compound & symmetry & method & formation energy [eV/atom] \\
\hline
Ag2TiF6 & P-31m & LDA & -2.59 \\
Pb2P2O5 & Immm & SevenNet-l3i5 (machine-learned potential) & -1.07 \\